Q: What does r2SCAN+rVV10 give for Mo(CO)6 adsorbed on Ir(111), with a quarter layer of O in fcc hollows (2×2) (coverage 0.98 per nm², intact) (remark: partly dissociated, with a bond stretched by over 18%; at best metastable, as a reacted form is lower in r2SCAN+rVV10; a bond of the surface opens)?
A: The shortest O_ads–Ir_surf bond distance is 2.31 Å, the shortest Mo_ads–O_surf bond distance is 2.20 Å, the shortest C_ads–Ir_surf bond distance is 1.79 Å, the shortest C_ads–O_surf bond distance is 1.27 Å, the largest Δd(Mo-C) on adsorption is 1.131 Å and the largest Δd(C-O) on adsorption is 0.071 Å.